| Formula | Space group | System | Method | Remark | Result |
|---|---|---|---|---|---|
| Sr3In4Al2 | Cm | - | DFT (r2SCAN) | - | signed spin polarisation of the current (majority +, minority −) 0.00 %; lowest intraband plasma frequency over all polarization directions 2.00 eV; highest Drude plasma frequency along any direction 3.05 eV; ρλ figure of merit 42.5 10⁻¹⁶ Ω m²; resistivity × electron MFP, best axis 32.3 10⁻¹⁶ Ω m²; ρλ figure of merit along the least favorable axis 65.0 10⁻¹⁶ Ω m² |
| γ-Nb4N3 | I4/mmm | (100) surface | DFT (r2SCAN) | - | surface energy per unit area 1.76 J/m2 |
| monoclinic TlAcO3 | P21/m | - | hybrid DFT (HSE06) | - | formation enthalpy -2.03 eV atom⁻¹ |
| cubic Cs4MgI6 | Im-3m | - | hybrid DFT (HSE06) | - | computed lowest direct bandgap 4.45 eV; computed band-gap energy (incl. SOC) 4.10 eV |
| monoclinic CaSiO3 | P21/c | - | hybrid DFT (HSE06) | - | computed band gap 6.74 eV |
| monoclinic HfMoSb4 | Cm | - | hybrid DFT (HSE06) | - | magnetization M 0.00 μB per atom |
| scheelite-type CaZnF4 | - | - | DFT (r2SCAN) | - | bulk elastic modulus 78 GPa |
| orthorhombic YPtIn4 (1 5 0) | Cmcm | - | DFT (r2SCAN) | - | surface energy per unit area 0.85 J/m2 |
| monoclinic BaSr2Y2Cu2PtO10 | Cm | temperature: 300, mass of: Ba, mass: 87.6 | Boltzmann equation in the hybrid HSE06, with Ba's mass set to 87.6 | without scattering by spins | HSE06 Boltzmann-transport mean phonon thermal conductivity at room temperature with mass substitution on one element 2.07 W/mK; lattice thermal conductivity along the most conductive direction at room temperature from the Boltzmann transport equation (HSE06, atomic mass of one element changed) 2.44 W/mK; smallest principal value of the HSE06 BTE lattice thermal conductivity tensor at room temperature with the mass of one element artificially altered 1.50 W/mK; HSE06 BTE anisotropy factor of κ_lat (max/min over directions) at room temperature with the mass of one atomic species changed 1.62; average κL without isotope scattering at room temperature (HSE06 BTE, one element's mass modified) 2.08 W/mK; a-axis lattice thermal conductivity at room temperature (BTE, HSE06, atomic mass of one element modified) 1.70 W/mK |
| LiNbO3-type ZnSnO3 | R3c | - | r²SCANh | - | magnetization M 0.00 μB per atom |
| YSbSe3 | P21/m | bands: r2scan, direction: fastest, kelvin: 300, field: 100, length: 50 | Monte Carlo on r²SCAN's valleys | - | electron v_avg from x = 0 to 50 nm under an applied field of 100 kV/cm 0.70 10⁷ cm/s; electron mobility parallel to the electric field (Monte Carlo) 84 cm2/V·s |
| tetragonal Y2MgGa2 | P4/mbm | - | anisotropic Eliashberg theory in r²SCAN | - | anisotropic Eliashberg Tc with the r2SCAN functional (incl. SOC correction, if any) 0.3 K |
| tetragonal TiTa4Nb4 | I4/mmm | - | DFT (r2SCAN) | - | magnetization M 0.00 μB per atom |
| monoclinic In2TeSe4 (1 0 -1) | C2/m | - | r²SCAN+rVV10 | - | surface energy per unit area 0.21 J/m2 |
| monoclinic Sr2Ca3Bi4 (1 0 0) | P21/c | - | r²SCAN+rVV10 | - | surface energy per unit area 0.69 J/m2 |
| monoclinic Sc2NiSi | P21/m | - | DFT (r2SCAN) | - | mass density 4.20 g cm⁻³; energy relative to the most stable decomposition products 33 meV atom⁻¹; atomization energy per atom 5.04 eV atom⁻¹; density of states at the Fermi level 0.19 per eV per atom |